DFT results

Ti-W-Al compound Ti3W3Al2 (R32)
functional: EAM (force field)
G_Hill: 62.29 GPa
Hill Young's modulus EH: 167.5 GPa
C11: 245.5 GPa
C12: 121.6 GPa
C13: 156.6 GPa
C33: 266.5 GPa

Au-Ag-In compound Au4Ag5In (C2/m)
functional: PBEsol
G_Hill: 26.71 GPa
Hill Young's modulus EH: 75.13 GPa
ν_VRH: 0.406
longitudinal sound speed in the polycrystalline material: 3.483 km/s
transverse elastic wave velocity in the polycrystal: 1.384 km/s
elastic Debye temperature θD: 180.9 K

Cd4HgS2Te3 (Cm)
functional: PET-OMAD-S (machine-learned potential)
G_Hill: 14.28 GPa
Hill Young's modulus EH: 38.82 GPa
frequency of the highest optical mode at Γ in the computed cell: 283.2 cm-1
ν_VRH: 0.359
longitudinal sound speed in the polycrystalline material: 3.283 km/s
transverse elastic wave velocity in the polycrystal: 1.538 km/s

Hg2GePbP4 (I-4)
functional: MACE-MPA-0 (machine-learned potential)
G_Hill: 15.47 GPa
Hill Young's modulus EH: 42.32 GPa
C11: 68.20 GPa
C12: 46.86 GPa
C13: 45.17 GPa
C33: 70.96 GPa

MgZnSe2 (Pmn21)
functional: PBEsol
G_Hill: 20.23 GPa
Hill Young's modulus EH: 54.09 GPa
ν_VRH: 0.337
longitudinal sound speed in the polycrystalline material: 4.400 km/s
transverse elastic wave velocity in the polycrystal: 2.182 km/s

Au2Ag8In (C2/m)
functional: SevenNet-0 (machine-learned potential)
G_Hill: 13.03 GPa
Hill Young's modulus EH: 37.35 GPa
ν_VRH: 0.433
longitudinal sound speed in the polycrystalline material: 3.132 km/s
transverse elastic wave velocity in the polycrystal: 1.077 km/s
elastic Debye temperature θD: 138.0 K

Sr-Cu-Ga compound Sr2CuGa (R3m)
functional: PET-MAD-S 1.6 (machine-learned potential)
G_Hill: 14.91 GPa
Hill Young's modulus EH: 38.01 GPa
C11: 50.78 GPa
C12: 20.11 GPa
C13: 15.97 GPa
C33: 47.55 GPa

Mn2Rh3Sb (manganese rhodium antimonide) (P-3m1)
functional: MACE-MPA-0 (machine-learned potential)
G_Hill: 50.46 GPa
Hill Young's modulus EH: 139.1 GPa
C11: 291.5 GPa
C12: 153.7 GPa
C13: 128.4 GPa
C33: 318.0 GPa

Sn4Sb2Te5Se3 (P1)
functional: SevenNet-0 (machine-learned potential)
remark: doubtful: it relaxed to a cell whose proportions differ from the given one's by over 8%
G_Hill: 5.69 GPa
Hill Young's modulus EH: 15.37 GPa
frequency of the highest optical mode at Γ in the computed cell: 150.6 cm-1
Sn2SbSe4–Sn2SbTe4 mixing energy (Fdd2 endmembers as reference): 6.766 meV atom⁻¹
ν_VRH: 0.350
longitudinal sound speed in the polycrystalline material: 2.111 km/s

Ba2SrLu4O9 (barium strontium lutetium oxide) (R3)
functional: MACE-MPA-0 (machine-learned potential)
G_Hill: 56.49 GPa
Hill Young's modulus EH: 145.2 GPa
C11: 204.2 GPa
C12: 85.05 GPa
C13: 54.71 GPa
C33: 218.0 GPa

Fr2Cs2CuBr3 (Cmmm)
functional: r²SCAN
G_Hill: 4.78 GPa
Hill Young's modulus EH: 12.44 GPa
Fr4CuBr3–Cs4CuBr3 mixing energy (Cmmm endmembers as reference): 0.058 meV atom⁻¹
ν_VRH: 0.301
longitudinal sound speed in the polycrystalline material: 2.008 km/s
transverse elastic wave velocity in the polycrystal: 1.072 km/s

Ti3Nb3Pt2 (R32)
functional: MACE-MPA-0 (machine-learned potential)
G_Hill: 73.53 GPa
Hill Young's modulus EH: 197.1 GPa
C11: 302.8 GPa
C12: 157.4 GPa
C13: 156.0 GPa
C33: 303.0 GPa

InSnGaF6 (indium tin gallium fluoride) (P3)
functional: rVV10
G_Hill: 10.92 GPa
Hill Young's modulus EH: 28.07 GPa
C11: 53.81 GPa
C12: 34.71 GPa

Cs2WOBr2Cl3 (Fmm2)
functional: PET-MAD-S 1.6 (machine-learned potential)
G_Hill: 6.20 GPa
Hill Young's modulus EH: 15.64 GPa
frequency of the highest optical mode at Γ in the computed cell: 986.0 cm-1
Cs2WOBr5–Cs2WOCl5 mixing energy (I4mm endmembers as reference): 1.550 meV atom⁻¹
ν_VRH: 0.260
longitudinal sound speed in the polycrystalline material: 2.108 km/s

M'-LuTaO4 (P2/c)
functional: MACE-MPA-0 (machine-learned potential)
remark: doubtful: this method may have relaxed the cell to another structure than the given one
G_Hill: 58.47 GPa
Hill Young's modulus EH: 153.3 GPa

Zr4Ta2SiC4 (C2/m)
functional: MACE-MPA-0 (machine-learned potential)
G_Hill: 101.8 GPa
Hill Young's modulus EH: 258.3 GPa
frequency of the highest optical mode at Γ in the computed cell: 565.9 cm-1
Zr4Ta2C5–Zr4Ta2Si5 mixing energy (C2/m endmembers as reference): 172.6 meV atom⁻¹
ν_VRH: 0.269
longitudinal sound speed in the polycrystalline material: 6.199 km/s

Y3PSb2 (I4/mmm)
functional: PET-OMAD-S (machine-learned potential)
G_Hill: 41.15 GPa
Hill Young's modulus EH: 103.0 GPa
C11: 118.2 GPa
C12: 67.02 GPa
C13: 19.27 GPa
C33: 173.1 GPa

Sr2Ni2Sn2N (strontium nickel tin nitride) (C2/m)
functional: SevenNet-l3i5 (machine-learned potential)
G_Hill: 17.85 GPa
Hill Young's modulus EH: 48.11 GPa
ν_VRH: 0.348
longitudinal sound speed in the polycrystalline material: 3.581 km/s
transverse elastic wave velocity in the polycrystal: 1.730 km/s
elastic Debye temperature θD: 207.7 K

Ru-Cu-Al compound RuCuAl4 (P4/nbm)
functional: PET-OMAD-S (machine-learned potential)
G_Hill: 26.30 GPa
Hill Young's modulus EH: 72.04 GPa
C11: 126.1 GPa
C12: 115.9 GPa
C13: 46.19 GPa
C33: 163.3 GPa

Co-Cu-Al compound CoCu2Al4 (Cm)
functional: MACE-MPA-0 (machine-learned potential)
G_Hill: 42.45 GPa
Hill Young's modulus EH: 113.5 GPa
ν_VRH: 0.337
longitudinal sound speed in the polycrystalline material: 5.776 km/s
transverse elastic wave velocity in the polycrystal: 2.867 km/s
elastic Debye temperature θD: 402.3 K

Rh-Zn-In compound Rh2ZnIn2 (P4/mbm)
functional: SevenNet-l3i5 (machine-learned potential)
G_Hill: 17.75 GPa
Hill Young's modulus EH: 50.72 GPa
C11: 127.5 GPa
C12: 121.7 GPa
C13: 105.7 GPa
C33: 150.3 GPa

Mg2GaAl2 (P2/m)
functional: PET-MAD-S 1.6 (machine-learned potential)
remark: doubtful
G_Hill: 14.71 GPa
Hill Young's modulus EH: 40.45 GPa
ν_VRH: 0.375
longitudinal sound speed in the polycrystalline material: 4.872 km/s
transverse elastic wave velocity in the polycrystal: 2.180 km/s
elastic Debye temperature θD: 276.9 K

Ir-Ga compound IrGa2 (P-62m)
functional: SevenNet-l3i5 (machine-learned potential)
G_Hill: 23.11 GPa
Hill Young's modulus EH: 66.09 GPa
C11: 190.5 GPa
C12: 161.1 GPa
C13: 121.8 GPa
C33: 222.0 GPa

NaLiAg4Cl6 (sodium lithium silver chloride) (Cmmm)
functional: PET-OMat-S+D3(BJ) (machine-learned potential)
G_Hill: 10.90 GPa
Hill Young's modulus EH: 30.16 GPa
frequency of the highest optical mode at Γ in the computed cell: 225.7 cm-1
NaAg2Cl3–LiAg2Cl3 mixing energy (I4/mmm endmembers as reference): 0.937 meV atom⁻¹
ν_VRH: 0.384
longitudinal sound speed in the polycrystalline material: 3.555 km/s

Si4As3NO2 (P1)
functional: SevenNet-0 (machine-learned potential)
G_Hill: 17.91 GPa
Hill Young's modulus EH: 46.77 GPa
frequency of the highest optical mode at Γ in the computed cell: 717.1 cm-1
ν_VRH: 0.306
longitudinal sound speed in the polycrystalline material: 4.286 km/s
transverse elastic wave velocity in the polycrystal: 2.267 km/s

In3GaAl2Te6 (indium gallium aluminum telluride) (Cm)
functional: SevenNet-l3i5+D3(BJ) (machine-learned potential)
G_Hill: 10.08 GPa
Hill Young's modulus EH: 26.24 GPa
frequency of the highest optical mode at Γ in the computed cell: 325.1 cm-1
Ga2AlTe3–In2AlTe3 mixing energy (C2/m endmembers as reference): 12.75 meV atom⁻¹
ν_VRH: 0.302

InSiTe3 (P-31m)
functional: r2SCAN+rVV10
G_Hill: 15.82 GPa
Hill Young's modulus EH: 39.70 GPa
C11: 81.64 GPa
C12: 26.23 GPa
C13: 9.42 GPa
C33: 28.29 GPa

CdBeZnHgTe4 (I-4)
functional: r²SCAN
G_Hill: 21.80 GPa
Hill Young's modulus EH: 56.66 GPa
C11: 67.60 GPa
C12: 38.20 GPa
C13: 37.59 GPa
C33: 62.86 GPa

K2Mg2CuAgSe4 (P-1)
functional: PET-OMat-S (machine-learned potential)
G_Hill: 6.86 GPa
Hill Young's modulus EH: 18.22 GPa
frequency of the highest optical mode at Γ in the computed cell: 315.8 cm-1
ν_VRH: 0.329
longitudinal sound speed in the polycrystalline material: 2.715 km/s
transverse elastic wave velocity in the polycrystal: 1.371 km/s

CoCuInBi (Pmc21)
functional: PET-OMat-S (machine-learned potential)
G_Hill: 18.70 GPa
Hill Young's modulus EH: 51.60 GPa
ν_VRH: 0.379
longitudinal sound speed in the polycrystalline material: 3.109 km/s
transverse elastic wave velocity in the polycrystal: 1.371 km/s
elastic Debye temperature θD: 173.8 K

Zr-Pt-Cu-Ag compound Zr2Pt12CuAg (I4/mmm)
functional: EAM (force field)
G_Hill: 33.29 GPa
Hill Young's modulus EH: 94.41 GPa
frequency of the highest optical mode at Γ in the computed cell: 203.0 cm-1
ZrPt6Cu–ZrPt6Ag mixing energy (P4/mmm endmembers as reference): 2.841 meV atom⁻¹
ν_VRH: 0.418
longitudinal sound speed in the polycrystalline material: 3.657 km/s

Cs2TaBr4I2 (I4/mmm)
functional: PBEsol
G_Hill: 6.56 GPa
Hill Young's modulus EH: 16.57 GPa
C11: 21.64 GPa
C12: 5.27 GPa
C13: 8.52 GPa
C33: 16.67 GPa